Computed values

Compound  Symmetry  Functional  Average volume per atom [Å3/atom]
Pb3Te4  R-3m, no. 166  LDA  32.0